{"formula": "Mg2ZnWO6", "sg": "R3", "case": "silver atom occupying a magnesium lattice site (site 2 of 2), 1-in-8 replacement", "xc": "HSE", "theoretical widest band gap in the vicinity of the Fermi level [eV]": 2.931, "theoretical E_LUMO − E_HOMO [eV]": 0.000, "cell spin magnetic moment [μB]": 1, "maximum spin magnetic moment on a single atom [μB]": 0.467}